Calculations on a Ga atom (neighbours O at 1.92, 1.92, 1.97 and 1.99 Å; nearest metal Ga at 2.95 Å; 1.7 Å from the defect) with the most spin in its sphere at an O vacancy (charge +1; the missing O was bonded to 3 Ga; nearest metals Ga at 1.7 Å, Ga at 1.9 Å, Ga at 2.0 Å, Ga at 3.1 Å and Ga at 3.4 Å) in Ga₂O₃ with an amorphous structure with DFT (r2SCAN) (remark: a learned potential made the glass; this form is never the stable one in HSE06) yield a s-orbital spin population in the atom's PAW sphere of 0.101 electrons, a p-electron spin moment of the atom within its PAW sphere of 0.075 electrons and a d-projected spin population within the atomic PAW sphere of 0.010 electrons. Calculations on the reaction SiHN(CH3)2* → N(CH3)2* + SiH* on Mo(111) with optB88-vdW//rev-vdW-DF2 (remark: not checked against measurements) yield a ΔE_rxn (species adsorbed separately) of -0.20 eV. Calculations on interstitial Sn inside the layer in free-standing monolayer 1T-SnSe2 with r2SCAN+rVV10 with spin–orbit coupling (remark: depends on the cell's size; the same atoms are lower as another defect; such values missed their lab check) yield an ε(+1/0) − Ev of 0.67 eV, an Ec − ε(+1/0) of 0.40 eV and a (+1/0) charge transition level relative to the vacuum level of -5.62 eV. With transition-state theory on r2SCAN+rVV10, we obtain for the reaction SiHCl3 → SiHCl2* + Cl* (opening one of the surface's Si-O bonds) on dried a-SiO₂ substrate with strained Si exposed at the surface and free OH at 1.4 groups/nm² (in-plane cell area 1.45 nm², pressure of the gas 10 Pa) (remark: this method missed its lab check on sticking probabilities; one patch of a glass that a learned potential made; the slab has a lower form) an Arrhenius activation energy for reaction from the adsorbed state (250 °C) of 0.34 eV, a log10(A / s⁻¹) for the reaction from the adsorbed state at 250 °C of 11.5, a log10 of the forward rate constant from the adsorbed state (s⁻¹) at 250 °C of 8.3, a log10 of the rate constant of the reverse reaction in s⁻¹ at 250 °C of 1.3 and a log10 of the site-normalised forward rate (s⁻¹) at 250 °C, reverse step neglected of 1.0. With PBEsol ΔSCF on r2SCAN+rVV10 geometries, we obtain for a W atom (in C4O4W; bonded to 4 C, and to 3 Rh of the surface) of reacted W(CO)6 (split into C4O4W (on Rh) and 2 × CO (on Rh)) on pristine Rh(111) (areal coverage of 1.01 per square nanometer) (remark: its lab check passed, but had no case like this; its calibration, in a metal, may not carry over; other products may be lower; less sure for a transition metal in a compound) a W 4f7/2 core-electron binding energy (CEBE) from EF on a scale anchored to one measured line of 30.93 eV. With HSE06 (partly with r2SCAN force constants) + Boltzmann transport (3- and 4-phonon and isotope scattering), we obtain for bixbyite In₂O₃ (Ia-3) (RTA, 300 K) a phonon mean free path Λ corresponding to a normalized cumulative thermal conductivity of 10% of 7.2 nm, a phonon mean free path Λ corresponding to a normalized cumulative thermal conductivity of 50% of 120 nm and a phonon mean free path Λ corresponding to a normalized cumulative thermal conductivity of 90% of 560 nm. With DD-r2SCAN, we obtain for nitrogen at a substitutional site in Si (net magnetization 0 μB (q = +1), 1 μB (q = 0)) (remark: such values missed their lab check) a vertical photoluminescence energy for electron capture at charge +1 of 0.47 eV and a vertical excitation energy from the VBM to the defect level, initial charge state +1 of 0.68 eV. Calculations on MoCl5 adsorbed on a full inhibitor layer of iodoethane (bound by EtI + H* → C2H5* + HI; 4.5 per nm²) on a-Al₂O₃ slab with 7.2 surface OH per nm² (1.11 nm² periodic slab model) with r2SCAN+rVV10 (remark: not checked against measurements; one patch of a glass that a learned potential made; the slab has a lower form) yield a molecular E_ads, negative for exothermic adsorption of -1.30 eV.